Computed values

compound; symmetry; system; theory; result; experimental value
(0001)-oriented Ge3Hf5Si surface; #193; -; r2SCAN; vacuum work function 3.65 eV; -
InTiTe2; R-3m; -; r2SCAN+rVV10; "D_calc 6.30 g cm⁻³; energy above the lowest-energy combination of other phases 84 meV/atom; cohesive energy 3.72 eV/atom; Fermi-level density of states 0.12 per eV per atom"; -
Al5GaIn5S17ScTe; #1; point defect Be(Al); the study of a defect (r2SCAN, against HSE06's band edges, with one trapped carrier's self-interaction removed); mid-gap defect formation energy in the most favourable chemical-potential limit 0.88 eV; -
paracelsian (Al2BaO8Si2); -; -; r2SCAN; "shear modulus μ 39 GPa; tensile modulus 98 GPa"; Al2BaO8Si2 (celsian, C2/c): Young's modulus = 100 GPa (ceramic)
Ni8Pt8B; I4/mmm; (102) surface; r2SCAN; "H2O adsorption energy (r2SCAN) -0.63 eV; NH3 adsorption energy (r2SCAN) -1.05 eV; r2SCAN adsorption energy difference (H2O minus NH3) 0.41 eV"; -
As3CsZr2; #164; -; r2SCAN; B0 58 GPa; -
Ag3F6Sr; #65; -; r2SCAN; total magnetic moment per atom 0.00 μB per atom; -
Pt8V; #139; -; r2SCAN; B0 273 GPa; -
GdScS3; Pnma; -; r2SCAN; B0 76 GPa; -
CaO4ScTb; #62; -; r2SCAN, harmonic; "r2SCAN wavenumber of the lowest Γ-point optical phonon (negative when imaginary) 66 cm⁻¹; highest optical phonon frequency at the Gamma point calculated with r2SCAN without LO/TO splitting 603 cm⁻¹; lowest phonon frequency at cell-doubling wave vectors from r2SCAN (negative values denote imaginary modes) 65 cm⁻¹; frequency of the leading phonon instability in r²SCAN (negative, 0 if no mode is unstable) 0 cm⁻¹; r²SCAN maximum phonon frequency ω_max 647 cm⁻¹; avg. phonon freq. (DFT, r2SCAN) 327 cm⁻¹"; -
CuIn3O16V4; #10; -; r2SCAN+U; mean atomic volume 13.0 Å³/atom; -
GeO3Tl2; #62; -; r2SCAN; ΔEf -1.32 eV/atom; -